Computed values

formula	symmetry	system	method	remark	change in relaxed work of separation per Sc atom (bulk-to-surface segregation energy, negative if embrittling) [eV]	relative change in relaxed work of separation with respect to the pure crystal [%]
Cu	Fm-3m	cleavage through a sheet of Sc on Cu sites in the (111) plane, 4.52 Sc per nm² or 1 per 4 primitive cells of the plane, neutral cell, cut between atomic planes 2.06 Å apart	r²SCAN+rVV10 on r²SCAN geometries	the same calculation in r2SCAN missed its lab check	-0.96	-18.6